{"compound": "orthorhombic BaCaZnP2 (barium calcium zinc phosphide)", "space_group": "Cmc2_1", "system": "p-type conduction", "method": "HSE06 + spin-orbit coupling", "Seebeck coefficient S at T = 900 K and doping concentration 1e+18 cm⁻³ [μV K⁻¹]": 651, "Seebeck coefficient S at T = 900 K and doping concentration 1e+19 cm⁻³ [μV K⁻¹]": 459, "Seebeck coefficient S at T = 900 K and doping concentration 1e+20 cm⁻³ [μV K⁻¹]": 266, "Seebeck coefficient S at T = 900 K and doping concentration 1e+21 cm⁻³ [μV K⁻¹]": 101}
{"compound": "AgCuIn2S4", "space_group": "I-42m", "system": "holes", "method": "r2SCAN + spin-orbit coupling", "remark": "The undoped crystal's own electrons and holes change the coefficient by 10 μV/K or more up to 10¹⁹ per cm³ at 600 K and up to 10²⁰ at 900 K, and the second set's often at heavier doping and lower temperature too. Those values, of which some even have their sign reversed, hang on the gap, and on giving electrons and holes the same relaxation time. r2SCAN usually makes a gap too narrow. HSE06 gives these bands a gap of 1.09 eV", "Seebeck coefficient S at T = 900 K and doping concentration 1e+18 cm⁻³ [μV K⁻¹]": -125, "Seebeck coefficient S at T = 900 K and doping concentration 1e+19 cm⁻³ [μV K⁻¹]": -6, "Seebeck coefficient S at T = 900 K and doping concentration 1e+20 cm⁻³ [μV K⁻¹]": 325, "Seebeck coefficient S at T = 900 K and doping concentration 1e+21 cm⁻³ [μV K⁻¹]": 175}
{"compound": "Ba3CaBi2O9", "space_group": "P-3m1", "system": "electrons", "method": "r2SCAN + spin-orbit coupling", "remark": "The undoped crystal's own electrons and holes change the coefficient by 10 μV/K or more up to 10¹⁸ per cm³ at 600 K and up to 10¹⁹ at 900 K, and the second set's often at heavier doping and lower temperature too. Those values hang on the gap, and on giving electrons and holes the same relaxation time. r2SCAN usually makes a gap too narrow. HSE06 gives these bands a gap of 1.38 eV", "Seebeck coefficient S at T = 900 K and doping concentration 1e+18 cm⁻³ [μV K⁻¹]": -233, "Seebeck coefficient S at T = 900 K and doping concentration 1e+19 cm⁻³ [μV K⁻¹]": -231, "Seebeck coefficient S at T = 900 K and doping concentration 1e+20 cm⁻³ [μV K⁻¹]": -107}
{"compound": "monoclinic Ba7In2Se6F8", "space_group": "C2/m", "system": "p-type conduction", "method": "HSE06 + spin-orbit coupling", "Seebeck coefficient S at T = 900 K and doping concentration 1e+18 cm⁻³ [μV K⁻¹]": 694, "Seebeck coefficient S at T = 900 K and doping concentration 1e+19 cm⁻³ [μV K⁻¹]": 496, "Seebeck coefficient S at T = 900 K and doping concentration 1e+20 cm⁻³ [μV K⁻¹]": 301, "Seebeck coefficient S at T = 900 K and doping concentration 1e+21 cm⁻³ [μV K⁻¹]": 134}
{"compound": "hexagonal intermetallic DyCuSn", "space_group": "P6_3mc", "system": "conduction electrons", "method": "r2SCAN + spin-orbit coupling", "remark": "The undoped crystal's own electrons and holes change the coefficient by 10 μV/K or more up to 10²¹ per cm³ at 300 K, up to 10²¹ at 600 K and up to 10²¹ at 900 K, and the second set's often at heavier doping and lower temperature too. Those values hang on the overlap, and on giving electrons and holes the same relaxation time. r2SCAN can close a real gap. In the DFT code and without spin-orbit coupling, HSE06 gives these bands no gap", "Seebeck coefficient S at T = 900 K and doping concentration 1e+18 cm⁻³ [μV K⁻¹]": -31, "Seebeck coefficient S at T = 900 K and doping concentration 1e+19 cm⁻³ [μV K⁻¹]": -31, "Seebeck coefficient S at T = 900 K and doping concentration 1e+20 cm⁻³ [μV K⁻¹]": -32, "Seebeck coefficient S at T = 900 K and doping concentration 1e+21 cm⁻³ [μV K⁻¹]": -37}
{"compound": "hexagonal BaHfSi3O9", "space_group": "P-6c2", "system": "conduction electrons", "method": "HSE06 + spin-orbit coupling", "Seebeck coefficient S at T = 900 K and doping concentration 1e+18 cm⁻³ [μV K⁻¹]": -620, "Seebeck coefficient S at T = 900 K and doping concentration 1e+19 cm⁻³ [μV K⁻¹]": -424, "Seebeck coefficient S at T = 900 K and doping concentration 1e+20 cm⁻³ [μV K⁻¹]": -242, "Seebeck coefficient S at T = 900 K and doping concentration 1e+21 cm⁻³ [μV K⁻¹]": -121}
{"compound": "monoclinic In3HfF7 (indium hafnium fluoride)", "space_group": "Cm", "system": "p-type conduction", "method": "r2SCAN + spin-orbit coupling", "Seebeck coefficient S at T = 900 K and doping concentration 1e+18 cm⁻³ [μV K⁻¹]": 743, "Seebeck coefficient S at T = 900 K and doping concentration 1e+19 cm⁻³ [μV K⁻¹]": 545, "Seebeck coefficient S at T = 900 K and doping concentration 1e+20 cm⁻³ [μV K⁻¹]": 346, "Seebeck coefficient S at T = 900 K and doping concentration 1e+21 cm⁻³ [μV K⁻¹]": 148}
{"compound": "orthorhombic intermetallic BaSn", "space_group": "Cmcm", "system": "conduction electrons", "method": "r2SCAN + spin-orbit coupling", "remark": "The undoped crystal's own electrons and holes change the coefficient by 10 μV/K or more up to 10²¹ per cm³ at 300 K, up to 10²¹ at 600 K and up to 10²¹ at 900 K, and the second set's often at heavier doping and lower temperature too. Those values hang on the overlap, and on giving electrons and holes the same relaxation time. r2SCAN can close a real gap. HSE06 gives these bands no gap", "Seebeck coefficient S at T = 900 K and doping concentration 1e+18 cm⁻³ [μV K⁻¹]": -16, "Seebeck coefficient S at T = 900 K and doping concentration 1e+19 cm⁻³ [μV K⁻¹]": -16, "Seebeck coefficient S at T = 900 K and doping concentration 1e+20 cm⁻³ [μV K⁻¹]": -19, "Seebeck coefficient S at T = 900 K and doping concentration 1e+21 cm⁻³ [μV K⁻¹]": -47}
{"compound": "rhombohedral Mg2ZnTeO6", "space_group": "R3", "system": "p-type conduction", "method": "HSE06 + spin-orbit coupling", "Seebeck coefficient S at T = 900 K and doping concentration 1e+18 cm⁻³ [μV K⁻¹]": 868, "Seebeck coefficient S at T = 900 K and doping concentration 1e+19 cm⁻³ [μV K⁻¹]": 669, "Seebeck coefficient S at T = 900 K and doping concentration 1e+20 cm⁻³ [μV K⁻¹]": 471, "Seebeck coefficient S at T = 900 K and doping concentration 1e+21 cm⁻³ [μV K⁻¹]": 272}
{"compound": "monoclinic InAs3O9", "space_group": "Cc", "system": "p-type conduction", "method": "r2SCAN + spin-orbit coupling", "Seebeck coefficient S at T = 900 K and doping concentration 1e+18 cm⁻³ [μV K⁻¹]": 787, "Seebeck coefficient S at T = 900 K and doping concentration 1e+19 cm⁻³ [μV K⁻¹]": 588, "Seebeck coefficient S at T = 900 K and doping concentration 1e+20 cm⁻³ [μV K⁻¹]": 390, "Seebeck coefficient S at T = 900 K and doping concentration 1e+21 cm⁻³ [μV K⁻¹]": 194}
{"compound": "orthorhombic Na2Zn2Si2O7", "space_group": "Ama2", "system": "conduction electrons", "method": "HSE06 + spin-orbit coupling", "Seebeck coefficient S at T = 900 K and doping concentration 1e+18 cm⁻³ [μV K⁻¹]": -535, "Seebeck coefficient S at T = 900 K and doping concentration 1e+19 cm⁻³ [μV K⁻¹]": -339, "Seebeck coefficient S at T = 900 K and doping concentration 1e+20 cm⁻³ [μV K⁻¹]": -157}
{"compound": "monoclinic Na2S4O6·2H2O", "space_group": "C2", "system": "p-type conduction", "method": "r2SCAN + spin-orbit coupling", "Seebeck coefficient S at T = 900 K and doping concentration 1e+18 cm⁻³ [μV K⁻¹]": 774, "Seebeck coefficient S at T = 900 K and doping concentration 1e+19 cm⁻³ [μV K⁻¹]": 575, "Seebeck coefficient S at T = 900 K and doping concentration 1e+20 cm⁻³ [μV K⁻¹]": 376, "Seebeck coefficient S at T = 900 K and doping concentration 1e+21 cm⁻³ [μV K⁻¹]": 176}
{"compound": "CaMoN3", "space_group": "C2/m", "system": "electrons", "method": "HSE06 + spin-orbit coupling", "Seebeck coefficient S at T = 900 K and doping concentration 1e+18 cm⁻³ [μV K⁻¹]": -821, "Seebeck coefficient S at T = 900 K and doping concentration 1e+19 cm⁻³ [μV K⁻¹]": -626, "Seebeck coefficient S at T = 900 K and doping concentration 1e+20 cm⁻³ [μV K⁻¹]": -427, "Seebeck coefficient S at T = 900 K and doping concentration 1e+21 cm⁻³ [μV K⁻¹]": -228}
{"compound": "orthorhombic Y3InO6 (yttrium indium oxide)", "space_group": "Cmc2_1", "system": "conduction electrons", "method": "HSE06 + spin-orbit coupling", "Seebeck coefficient S at T = 900 K and doping concentration 1e+18 cm⁻³ [μV K⁻¹]": -546, "Seebeck coefficient S at T = 900 K and doping concentration 1e+19 cm⁻³ [μV K⁻¹]": -349, "Seebeck coefficient S at T = 900 K and doping concentration 1e+20 cm⁻³ [μV K⁻¹]": -166}
{"compound": "orthorhombic Mg2TaN3 (magnesium tantalum nitride)", "space_group": "Cmc2_1", "system": "conduction electrons", "method": "HSE06 + spin-orbit coupling", "Seebeck coefficient S at T = 900 K and doping concentration 1e+18 cm⁻³ [μV K⁻¹]": -698, "Seebeck coefficient S at T = 900 K and doping concentration 1e+19 cm⁻³ [μV K⁻¹]": -500, "Seebeck coefficient S at T = 900 K and doping concentration 1e+20 cm⁻³ [μV K⁻¹]": -306, "Seebeck coefficient S at T = 900 K and doping concentration 1e+21 cm⁻³ [μV K⁻¹]": -139}
{"compound": "tetragonal MgZnSn2As4 (magnesium zinc tin arsenide)", "space_group": "I-4", "system": "p-type conduction", "method": "r2SCAN + spin-orbit coupling", "remark": "The undoped crystal's own electrons and holes change the coefficient by 10 μV/K or more up to 10¹⁹ per cm³ at 900 K, and the second set's often at heavier doping and lower temperature too. Those values hang on the gap, and on giving electrons and holes the same relaxation time. r2SCAN usually makes a gap too narrow. HSE06 gives these bands a gap of 0.93 eV", "Seebeck coefficient S at T = 900 K and doping concentration 1e+18 cm⁻³ [μV K⁻¹]": 141, "Seebeck coefficient S at T = 900 K and doping concentration 1e+19 cm⁻³ [μV K⁻¹]": 440, "Seebeck coefficient S at T = 900 K and doping concentration 1e+20 cm⁻³ [μV K⁻¹]": 264, "Seebeck coefficient S at T = 900 K and doping concentration 1e+21 cm⁻³ [μV K⁻¹]": 116}